Calculated properties

Compound & Case & Functional & Remark & Activation energy of permeability (peak of the lowest-barrier path across the glass, gas-phase reference) [eV] & Percolation barrier for diffusion through the glass, measured from the deepest site [eV] \\
\hline
densified amorphous SiO₂ network & one H2 molecule, passing through a ring of 10 Si and 10 O at one periodic cell's bottleneck, centred 2.13 Å from the nearest atom of the undisturbed structure, closest contact 2.19 Å between H of the gas and O of the glass & rev-vdW-DF2 on r²SCAN+rVV10 geometries & not checked against measurements; the glass is a bond-switching model & 0.56 & 0.72 \\
porous organosilicate glass (SiCOH) with two methyl groups to three Si (modelled as Si27C18O45H54) & one Ne atom, at one cell's bottleneck, centred 2.93 Å from the nearest atom of the undisturbed glass, closest contact Ne to H 2.93 Å & r²SCAN on r²SCAN+rVV10 geometries & not checked against measurements; the glass is a bond-switching model; what the saddle joins is unconfirmed; a lower path may be missing & -0.01 & 0.04 \\